First-principles data

BN (F$\bar{4}$3m), C$_{N}$–Mg$_{B}$ pair, charge +1, spin 1/2, about C1 symmetry, nucleus: B with 4 N at 1.52 to 1.58 Å, 1.52 Å from the atom with the most spin
functional: HSE06
remark: probably depends on the cell's size
nuclear quadrupole coupling constant of ¹¹B: 0.37 MHz
quadrupole asymmetry parameter: 0.34
local spin population from Voronoi analysis: -0.006 electrons
net s-electron spin within the atom's projector augmented-wave sphere: -0.003 electrons
p-orbital spin population in the atom's PAW sphere: -0.008 electrons